Simulation summary

Task: estimate the r2SCAN+rVV10 + spin-orbit coupling result for Ti_i (intralayer) in free-standing monolayer 2H-WSe2 (remark: the same atoms are lower as another defect; such values missed their lab check).
Answer: charge-state transition level (0/+) referenced to the VBM -0.19 eV, charge-state transition level (0/+) under the CBM 1.60 eV, ε(+1/0) − E_vac -5.28 eV, charge-state transition level (-/0) referenced to the VBM 1.42 eV, charge-state transition level (-/0) under the CBM -0.01 eV and ε(0/-1) − E_vac -3.67 eV

Task: estimate the G0W0@r2SCAN + r2SCAN relaxation energies result for the point defect Ru_Hf in monoclinic HfO2 (remark: less sure for a partly filled d or f shell; the host's gap may be too narrow; not converged with the cell's size; not checked against measurements).
Answer: charge-state transition level (2-/-) referenced to the VBM 4.32 eV

Task: estimate the hybrid DFT (HSE06) result for the point defect Re_Si in α-N4Si3 (on the 6c site with 4 N neighbours at a mean 1.74 Å) (remark: spin-orbit coupling matters here, and is left out; less sure for a partly filled d or f shell; the host's gap may be too narrow).
Answer: charge-state transition level (3-/-) referenced to the VBM 5.30 eV and charge-state transition level (3-/-) under the CBM 0.83 eV

Q: What does dielectric-dependent range-separated hybrid r2SCAN give for free-standing 1T-ZrS2 monolayer with Mn at the Zr site (remark: such values missed their lab check)?
A: The charge-state transition level (-/0) referenced to the VBM is 1.50 eV, the charge-state transition level (-/0) under the CBM is 1.36 eV, the ε(0/-1) − E_vac is -6.01 eV, the charge-state transition level (2-/-) referenced to the VBM is 2.09 eV, the charge-state transition level (2-/-) under the CBM is 0.77 eV and the ε(-1/-2) − E_vac is -5.42 eV.

Task: estimate the hybrid DFT (HSE06) result for B on Si's site next to In on Si's site in diamond cubic Si (Fd-3m) (net spin 0 μB at charge 0 and 1 μB at charge -1) (remark: the spin is unsure).
Answer: charge-state transition level (-/0) referenced to the VBM 0.24 eV and charge-state transition level (-/0) under the CBM 0.90 eV

Q: What does hybrid DFT (HSE06) give for the point defect Mo_Al in alpha-Al2O3 (remark: less sure for a partly filled d or f shell; a charge may not be stable; the host's gap may be too narrow)?
A: The charge-state transition level (2-/-) referenced to the VBM is 7.72 eV, the charge-state transition level (2-/-) under the CBM is 0.39 eV, the charge-state transition level (3-/2-) referenced to the VBM is 7.88 eV and the charge-state transition level (3-/2-) under the CBM is 0.23 eV.

Q: What does r2SCAN+rVV10 + spin-orbit coupling give for an adatom of Sn on free-standing monolayer SnS (puckered) (remark: an unsure charge correction; such values missed their lab check)?
A: The charge-state transition level (2-/-) referenced to the VBM is 1.73 eV, the charge-state transition level (2-/-) under the CBM is 0.05 eV and the ε(-1/-2) − E_vac is -3.23 eV.

Task: estimate the G0W0@r2SCAN + r2SCAN relaxation energies result for the point defect C_N in sinoite (N2OSi2) (remark: the host's gap may be too narrow; not converged with the cell's size; not checked against measurements).
Answer: charge-state transition level (-/0) referenced to the VBM 3.30 eV

Q: What does rev-vdW-DF2 give for Ir on Mo's site in free-standing monolayer 2H-MoTe2 (remark: such values missed their lab check)?
A: The charge-state transition level (+/2+) referenced to the VBM is -0.41 eV, the charge-state transition level (+/2+) under the CBM is 1.52 eV, the ε(+2/+1) − E_vac is -5.49 eV, the charge-state transition level (0/+) referenced to the VBM is 0.34 eV, the charge-state transition level (0/+) under the CBM is 0.77 eV and the ε(+1/0) − E_vac is -4.74 eV.

Q: What does r2SCAN+rVV10 give for free-standing 1T-HfS2 monolayer with Ni at the Hf site (remark: the carrier is lower when delocalised; such values missed their lab check)?
A: The charge-state transition level (+/2+) referenced to the VBM is -0.34 eV, the charge-state transition level (+/2+) under the CBM is 1.97 eV, the ε(+2/+1) − E_vac is -7.05 eV, the charge-state transition level (0/+) referenced to the VBM is -0.57 eV, the charge-state transition level (0/+) under the CBM is 2.19 eV and the ε(+1/0) − E_vac is -7.28 eV.

Q: What does DD-RSH-CAM give for the point defect Au_i in monoclinic O2Zr (P21/c, #14) (remark: a lower state may be missing; spin-orbit coupling matters here, and is left out; the carriers may be the host's own; less sure for a partly filled d or f shell; this method missed its lab check)?
A: The charge-state transition level (+/3+) referenced to the VBM is 2.87 eV, the charge-state transition level (+/3+) under the CBM is 3.42 eV, the charge-state transition level (-/+) referenced to the VBM is 4.51 eV and the charge-state transition level (-/+) under the CBM is 1.78 eV.

Q: What does hybrid DFT (HSE06) give for As on S's site in zinc-blende ZnS (F-43m) (remark: the host's gap may be too narrow; not checked against measurements)?
A: The charge-state transition level (0/+) referenced to the VBM is 0.48 eV, the charge-state transition level (0/+) under the CBM is 2.90 eV, the charge-state transition level (-/0) referenced to the VBM is 1.10 eV and the charge-state transition level (-/0) under the CBM is 2.27 eV.

Q: What does r2SCAN+rVV10 with HSE06 band edges give for the point defect W_As in monoclinic As2Se3 (C2/m, #12) (on the 4i site with 6 Se neighbours at a mean 2.68 Å) (remark: spin-orbit coupling matters here, and is left out; less sure for a partly filled d or f shell; this method missed its lab check)?
A: The charge-state transition level (+/3+) referenced to the VBM is 0.39 eV and the charge-state transition level (+/3+) under the CBM is 0.67 eV.

Task: estimate the hybrid DFT (HSE06) result for the point defect Mg_In in monoclinic ordered In0.125Al0.875N (Cm, #8) (an ordered alloy) (remark: the host's gap may be too narrow; not checked against measurements).
Answer: charge-state transition level (-/0) referenced to the VBM 0.65 eV and charge-state transition level (-/0) under the CBM 3.90 eV

Q: What does r2SCAN with HSE06 band edges give for the point defect Cu_i in B-O5Ta2 (remark: a lower state may be missing; less sure for a partly filled d or f shell; the host's gap is unsure)?
A: The charge-state transition level (2+/3+) referenced to the VBM is 1.32 eV, the charge-state transition level (2+/3+) under the CBM is 3.42 eV, the charge-state transition level (+/2+) referenced to the VBM is 2.40 eV and the charge-state transition level (+/2+) under the CBM is 2.34 eV.

Q: What does DD-RSH-CAM + a hydrogenic model with r2SCAN's band mass give for interstitial Mg in bixbyite In2O3 (Ia-3) (remark: a lower state may be missing; the host's gap may be too wide; this method missed its lab check)?
A: The charge-state transition level (+/2+) referenced to the VBM is 3.58 eV, the charge-state transition level (+/2+) under the CBM is 0.10 eV, the charge-state transition level (0/+) referenced to the VBM is 3.65 eV and the charge-state transition level (0/+) under the CBM is 0.03 eV.

Q: What does DFT (r2SCAN) give for N occupying the oxygen site in amorphous 5:1:3 In-Ga-Zn oxide (at an O site originally bonded to Zn at 2.06 Å, In at 2.09 Å, In at 2.12 Å, In at 2.46 Å) (remark: a learned potential made the glass; not checked against measurements, and a related check on crystals missed; one site in one model)?
A: The charge-state transition level (-/+) referenced to the VBM is 0.57 eV.

Task: estimate the hybrid DFT (HSE06) result for a vacancy of Se in free-standing monolayer MoSSe (Janus 2H) (remark: such values missed their lab check).
Answer: charge-state transition level (0/+) referenced to the VBM -0.27 eV, charge-state transition level (0/+) under the CBM 2.38 eV, ε(+1/0) − E_vac -6.34 eV, charge-state transition level (-/0) referenced to the VBM 1.57 eV, charge-state transition level (-/0) under the CBM 0.54 eV and ε(0/-1) − E_vac -4.50 eV

Task: estimate the hybrid DFT (HSE06) result for a Sn_Ga-Li_Zn pair in monoclinic GaInO4Zn (P2/m, #10) (with its cations ordered, in its lowest form at each charge) (remark: the pair may not be bound; not checked against measurements).
Answer: charge-state transition level (+/2+) referenced to the VBM 0.08 eV, shift per unit pressure of the (+2/+1) defect level measured from the valence band edge, ET − EV -30 meV/GPa and pressure dependence of the (+2/+1) level depth below EC, d(EC − ET)/dP 53 meV/GPa

Q: What does r2SCAN+rVV10 + spin-orbit coupling give for Cl_Se point defect in unsupported puckered 2D SnSe (remark: the same atoms are lower as another defect; such values missed their lab check)?
A: The charge-state transition level (2-/-) referenced to the VBM is 1.56 eV, the charge-state transition level (2-/-) under the CBM is -0.26 eV, the ε(-1/-2) − E_vac is -3.08 eV, the charge-state transition level (-/+) referenced to the VBM is 1.01 eV, the charge-state transition level (-/+) under the CBM is 0.29 eV and the ε(+1/-1) − E_vac is -3.63 eV.

Task: estimate the r2SCAN+rVV10 result for (OH)_Se defect in isolated 1L 1T-HfSe2 (remark: depends on the cell's size; one charge is never the lowest in HSE06 (negative U); such values missed their lab check).
Answer: charge-state transition level (-/0) referenced to the VBM 0.85 eV, charge-state transition level (-/0) under the CBM 0.11 eV and ε(0/-1) − E_vac -5.05 eV

Q: What does hybrid DFT (HSE06) give for the N dopant at the O site of amorphous Ga-Zn-O with cation ratio Ga:Zn = 2:1 (at an O site originally bonded to Ga at 1.84 Å, Ga at 1.86 Å, Ga at 1.89 Å) (remark: a learned potential made the glass; not checked against measurements, and a related check on crystals missed; one site in one model)?
A: The charge-state transition level (-/+) referenced to the VBM is 1.54 eV.

Q: What does HISS give for interstitial Ir in 4H-SiC (P63mc) (net spin 1 μB at charge +2 and 0 μB at charge +1, in a metastable form at charge +1) (remark: one charge is never the lowest (negative U); this method missed its lab check)?
A: The charge-state transition level (+/2+) referenced to the VBM is 1.95 eV and the charge-state transition level (+/2+) under the CBM is 1.73 eV.

Task: estimate the dielectric-dependent range-separated hybrid r2SCAN result for free-standing SnO monolayer with Sn at the O site (remark: the same atoms are lower as another defect; an unsure charge correction; such values missed their lab check).
Answer: charge-state transition level (+/2+) referenced to the VBM 1.15 eV, charge-state transition level (+/2+) under the CBM 4.47 eV and ε(+2/+1) − E_vac -5.91 eV